Simulation summary

formula; space group; case; method; remark; result
bare C54-phase TiSi2(001); -; reaction aniline → NHPh* + H* (by N-H scission, with further changes of bonds), surface cell area 1.57 nm², p = 10 Pa; transition-state theory on rev-vdW-DF2//r2SCAN+rVV10; "this method missed its lab check on sticking probabilities; includes a rearrangement of the surface; other bonds change too; the slab has a lower form"; "Arrhenius activation energy of the surface reaction starting from the adsorbed state at 250 °C 0.78 eV; lg(k/s⁻¹) for the reaction starting from the adsorbed state, 250 °C 5.0"
Pb2ZrTiO6; R3m; interstitial Cu; r2SCAN with HSE06 band edges; "a lower state may be missing; less sure for a partly filled d or f shell; the host's gap is unsure"; "E(3+/2+) - E_VBM 0.86 eV; E_CBM - E(3+/2+) 3.02 eV; E(2+/+) - E_VBM 1.87 eV; E_CBM - E(2+/+) 2.01 eV"
V + Zr system (two neutral atoms in free space); -; spin treatment: unrestricted, state: lowest found; scalar-relativistic CCSD(T); unlike r2SCAN's; number of excess majority-spin electrons at a distance of 1.6 Å 3
NH3 on an initially clean (110) surface of GaSb; -; molecular adsorption, coverage 0.63 nm⁻²; r2SCAN+rVV10; -; "distortion energy of the surface on adsorption 0.15 eV; adsorbate distortion energy 0.01 eV; interaction energy (E_int) of the distorted fragments, adsorbate and surface -1.38 eV; nonlocal dispersion contribution to the adsorption energy -0.13 eV; ΔZPE_ads 0.11 eV; highest harmonic vibrational frequency of the adsorbate 3534 cm⁻¹"